Computed values

Crystal & Case & Method & Remark & Result \\
\hline
amorphous indium gallium zinc oxide with an atomic ratio of In:Ga:Zn = 1:4:1 & O atom (bonded to 1 Ga and 2 Zn at 1.84 to 1.91 Å), melt-quench model no. 8, without defects & r2SCAN & such values missed their lab check; a learned potential made the glass & ¹⁷O C_Q 4.44 MHz; electric-field-gradient (EFG) asymmetry η 0.34 \\
amorphous indium gallium zinc oxide with an atomic ratio of In:Ga:Zn = 2:1:2 & O atom (bonded to 1 In, 1 Ga and 2 Zn at 1.85 to 2.23 Å), melt-quench model no. 6, without defects & r2SCAN & such values missed their lab check; a learned potential made the glass & ¹⁷O C_Q -2.81 MHz; electric-field-gradient (EFG) asymmetry η 0.15 \\
non-crystalline In-Zn oxide of metal composition In:Zn = 1:3 & O atom (bonded to 3 In and 1 Zn; 3.50 Å from the defect) at an O vacancy holding one H (charge -1; as H on metal; the missing O was bonded to 3 In and 1 Zn; nearest metals In at 1.6 Å, In at 2.0 Å, Zn at 2.3 Å, In at 2.7 Å and In at 3.6 Å) & HSE06 on r2SCAN geometries & such values missed their lab check; a learned potential made the glass; it may ionize in a larger cell; metals trap two of the electrons, and in HSE06 such forms are almost never as stable as charge +1 & ¹⁷O C_Q -2.06 MHz \\
amorphous form of Ga$_{2}$O$_{3}$ & O atom (bonded to 3 Ga; 2.68 Å from the defect) at an O vacancy holding two H (charge +2; as one H on metal and a hydroxyl; the missing O was bonded to 3 Ga; nearest metals Ga at 1.8 Å, Ga at 1.9 Å, Ga at 2.3 Å, Ga at 3.0 Å and Ga at 3.7 Å) & LAK on r2SCAN geometries & such values missed their lab check; a learned potential made the glass & ¹⁷O C_Q 5.64 MHz \\